Pa2Se [P4/nmm] | DFT-r2SCAN | formation energy: -0.69 eV/atom
Nb3TaC4 [Cmmm, No. 65] | DFT-r2SCAN | K0: 319 GPa